Simulation summary

r2SCAN gives Ca₃(BO₃)₂ in R3̄c a rms displacement along one axis at 0 K (Ca) of 0.048 Å, a rms displacement along one axis at 0 K (B) of 0.054 Å and a rms displacement along one axis at 0 K (O) of 0.060 Å.